First-principles data

compound; space group; functional; shear modulus [GPa]; Young's modulus [GPa]
BLaN₂; R-3c, #167; r²SCAN+rVV10; 56; 148
BO₄PbSc; Pnma, #62; r²SCAN+U+rVV10; 37.9; 98
CaFe₃Mn₄O₁₂; Im-3, #204; r²SCAN; 92; 239
CoTe₁₂V₃W₂; P3m1, #156; r²SCAN; 17; 42